First-principles data

gaseous GeHMeCl, name: chlorohydrido(methyl)germanium by binary-encounter-Bethe (BEB) theory on Hartree-Fock orbitals with an ωB97M-V threshold (remark: not checked against measurements) => Maxwellian EII rate coefficient at kT_e = 2 eV 3.5e-16 m³/s, Maxwellian EII rate coefficient at kT_e = 3 eV 2.5e-15 m³/s, Maxwellian EII rate coefficient at kT_e = 5 eV 1.5e-14 m³/s, Maxwellian EII rate coefficient at kT_e = 10 eV 7.4e-14 m³/s
gaseous B(SiH3)2, name: bis(silyl)boron by binary-encounter-Bethe (BEB) theory on Hartree-Fock orbitals with an ωB97M-V threshold (remark: not checked against measurements) => Maxwellian EII rate coefficient at kT_e = 2 eV 5.6e-16 m³/s, Maxwellian EII rate coefficient at kT_e = 3 eV 3.4e-15 m³/s, Maxwellian EII rate coefficient at kT_e = 5 eV 1.9e-14 m³/s, Maxwellian EII rate coefficient at kT_e = 10 eV 8.9e-14 m³/s
gaseous InH2(tBu), name: (tert-butyl)dihydridoindium by binary-encounter-Bethe (BEB) theory on Hartree-Fock orbitals with an ωB97M-V threshold (remark: not checked against measurements) => Maxwellian EII rate coefficient at kT_e = 2 eV 4.9e-16 m³/s, Maxwellian EII rate coefficient at kT_e = 3 eV 3.5e-15 m³/s, Maxwellian EII rate coefficient at kT_e = 5 eV 2.1e-14 m³/s, Maxwellian EII rate coefficient at kT_e = 10 eV 1.1e-13 m³/s
gaseous PtOCl, name: chlorooxoplatinum by binary-encounter-Bethe (BEB) theory on Hartree-Fock orbitals with an ωB97M-V threshold (remark: not checked against measurements; its ionization threshold is unsure; Hartree-Fock's electronic state may differ from DFT's; a ground state's spin is unsure; spin-contaminated) => Maxwellian EII rate coefficient at kT_e = 2 eV 1.5e-16 m³/s, Maxwellian EII rate coefficient at kT_e = 3 eV 1.5e-15 m³/s, Maxwellian EII rate coefficient at kT_e = 5 eV 1.1e-14 m³/s, Maxwellian EII rate coefficient at kT_e = 10 eV 5.9e-14 m³/s
gaseous Ge(NH2)3, name: triamidogermanium by binary-encounter-Bethe (BEB) theory on Hartree-Fock orbitals with an ωB97M-V threshold (remark: not checked against measurements) => Maxwellian EII rate coefficient at kT_e = 2 eV 5.4e-16 m³/s, Maxwellian EII rate coefficient at kT_e = 3 eV 3.2e-15 m³/s, Maxwellian EII rate coefficient at kT_e = 5 eV 1.7e-14 m³/s, Maxwellian EII rate coefficient at kT_e = 10 eV 8e-14 m³/s
gaseous Ir(CO)(NO), name: carbonyl(nitrosyl)iridium by binary-encounter-Bethe (BEB) theory on Hartree-Fock orbitals with an ωB97M-V threshold (remark: not checked against measurements; its ionization threshold is unsure; Hartree-Fock's electronic state may differ from DFT's) => Maxwellian EII rate coefficient at kT_e = 2 eV 4.3e-16 m³/s, Maxwellian EII rate coefficient at kT_e = 3 eV 3e-15 m³/s, Maxwellian EII rate coefficient at kT_e = 5 eV 1.7e-14 m³/s, Maxwellian EII rate coefficient at kT_e = 10 eV 7.9e-14 m³/s
gaseous OAc, name: the neutral radical of the acetato ligand by binary-encounter-Bethe (BEB) theory on Hartree-Fock orbitals with an ωB97M-V threshold (remark: not checked against measurements) => Maxwellian EII rate coefficient at kT_e = 2 eV 4.5e-17 m³/s, Maxwellian EII rate coefficient at kT_e = 3 eV 5.2e-16 m³/s, Maxwellian EII rate coefficient at kT_e = 5 eV 4.7e-15 m³/s, Maxwellian EII rate coefficient at kT_e = 10 eV 3.2e-14 m³/s
gaseous GaHCl2, name: dichlorohydridogallium by binary-encounter-Bethe (BEB) theory on Hartree-Fock orbitals with an ωB97M-V threshold (remark: not checked against measurements) => Maxwellian EII rate coefficient at kT_e = 2 eV 1.5e-16 m³/s, Maxwellian EII rate coefficient at kT_e = 3 eV 1.6e-15 m³/s, Maxwellian EII rate coefficient at kT_e = 5 eV 1.2e-14 m³/s, Maxwellian EII rate coefficient at kT_e = 10 eV 6.5e-14 m³/s
gaseous Al(MeCp)Me2, name: dimethyl(methylcyclopentadienyl)aluminium by binary-encounter-Bethe (BEB) theory on Hartree-Fock orbitals with an ωB97M-V threshold (remark: not checked against measurements) => Maxwellian EII rate coefficient at kT_e = 2 eV 8.4e-16 m³/s, Maxwellian EII rate coefficient at kT_e = 3 eV 5.6e-15 m³/s, Maxwellian EII rate coefficient at kT_e = 5 eV 3.2e-14 m³/s, Maxwellian EII rate coefficient at kT_e = 10 eV 1.6e-13 m³/s
gaseous TiCpF2, name: (cyclopentadienyl)difluorotitanium by binary-encounter-Bethe (BEB) theory on Hartree-Fock orbitals with an ωB97M-V threshold (remark: not checked against measurements; Hartree-Fock's electronic state may differ from DFT's) => Maxwellian EII rate coefficient at kT_e = 2 eV 5.8e-16 m³/s, Maxwellian EII rate coefficient at kT_e = 3 eV 3.5e-15 m³/s, Maxwellian EII rate coefficient at kT_e = 5 eV 1.9e-14 m³/s, Maxwellian EII rate coefficient at kT_e = 10 eV 9.6e-14 m³/s
gaseous Al(nBu)Cl2, name: butyldichloroaluminium by binary-encounter-Bethe (BEB) theory on Hartree-Fock orbitals with an ωB97M-V threshold (remark: not checked against measurements) => Maxwellian EII rate coefficient at kT_e = 2 eV 2.8e-16 m³/s, Maxwellian EII rate coefficient at kT_e = 3 eV 2.8e-15 m³/s, Maxwellian EII rate coefficient at kT_e = 5 eV 2.2e-14 m³/s, Maxwellian EII rate coefficient at kT_e = 10 eV 1.2e-13 m³/s
gaseous TiCp(NMe2), name: (cyclopentadienyl)(dimethylamido)titanium by binary-encounter-Bethe (BEB) theory on Hartree-Fock orbitals with an ωB97M-V threshold (remark: not checked against measurements; Hartree-Fock's electronic state may differ from DFT's) => Maxwellian EII rate coefficient at kT_e = 2 eV 1.4e-15 m³/s, Maxwellian EII rate coefficient at kT_e = 3 eV 7.7e-15 m³/s, Maxwellian EII rate coefficient at kT_e = 5 eV 3.8e-14 m³/s, Maxwellian EII rate coefficient at kT_e = 10 eV 1.7e-13 m³/s
gaseous Zr(OMe)3, name: trimethoxozirconium by binary-encounter-Bethe (BEB) theory on Hartree-Fock orbitals with an ωB97M-V threshold (remark: not checked against measurements; Hartree-Fock's electronic state may differ from DFT's) => Maxwellian EII rate coefficient at kT_e = 2 eV 1.2e-15 m³/s, Maxwellian EII rate coefficient at kT_e = 3 eV 5.5e-15 m³/s, Maxwellian EII rate coefficient at kT_e = 5 eV 2.6e-14 m³/s, Maxwellian EII rate coefficient at kT_e = 10 eV 1.2e-13 m³/s
gaseous AlH(PH3), name: hydrido(phosphine)aluminium by binary-encounter-Bethe (BEB) theory on Hartree-Fock orbitals with an ωB97M-V threshold (remark: not checked against measurements) => Maxwellian EII rate coefficient at kT_e = 2 eV 1.4e-15 m³/s, Maxwellian EII rate coefficient at kT_e = 3 eV 6.8e-15 m³/s, Maxwellian EII rate coefficient at kT_e = 5 eV 2.8e-14 m³/s, Maxwellian EII rate coefficient at kT_e = 10 eV 1e-13 m³/s
gaseous SeMe(SH), name: methyl(sulfanyl)selenium by binary-encounter-Bethe (BEB) theory on Hartree-Fock orbitals with an ωB97M-V threshold (remark: not checked against measurements) => Maxwellian EII rate coefficient at kT_e = 2 eV 5.4e-16 m³/s, Maxwellian EII rate coefficient at kT_e = 3 eV 3.7e-15 m³/s, Maxwellian EII rate coefficient at kT_e = 5 eV 2e-14 m³/s, Maxwellian EII rate coefficient at kT_e = 10 eV 9.1e-14 m³/s
gaseous GeFI, name: fluoroiodogermylene by binary-encounter-Bethe (BEB) theory on Hartree-Fock orbitals with an ωB97M-V threshold (remark: not checked against measurements) => Maxwellian EII rate coefficient at kT_e = 2 eV 4.4e-16 m³/s, Maxwellian EII rate coefficient at kT_e = 3 eV 3.2e-15 m³/s, Maxwellian EII rate coefficient at kT_e = 5 eV 1.8e-14 m³/s, Maxwellian EII rate coefficient at kT_e = 10 eV 7.9e-14 m³/s